Calculations on SiGe (F-43m) with C on 3.12% of the Si sites (7.3×10²⁰ cm⁻³) (ordered alloy, periodic array of neutral dopants, at the undoped r2SCAN lattice, no spin-orbit coupling) with TASK on r2SCAN geometries (remark: not checked against measurements) yield a shift with doping of the lowest-lying state of the split conduction band minimum (CBM) of -0.016 eV, a spectral weight (split conduction band edge, lowest level) of 90 %, an energy shift on doping of the second-lowest component of the split conduction band minimum of 0.421 eV and an unfolded spectral weight of the second-lowest component of the split conduction band minimum of 7 %. With LAK on r2SCAN geometries, we obtain for 4H-SiC (P63mc) doped with 7.6×10²⁰ cm⁻³ Bi (1.56% of the Si sublattice) (neutral dopants periodically arranged on quasi-cubic sites (4 C neighbors, symmetry 3m), undoped lattice constants from r2SCAN, SOC omitted) (remark: not checked against measurements; another form is close in energy, and other methods may prefer it) a doping-induced shift of the lowest level of the split conduction band edge (minority spin) of -0.418 eV, a spectral weight (SW) of the lowest-energy minority-spin level arising from CBM splitting of 11 %, a ΔE on doping, 2nd-lowest split CBM level (minority spin) of -0.046 eV, a spectral weight of the second-lowest CBM-derived level (minority spin) of 66 %, a shift on doping of the third-lowest level into which the conduction band edge splits (minority spin) of 0.060 eV and a spectral weight of the third-lowest level into which the conduction band edge splits (minority spin) of 18 %.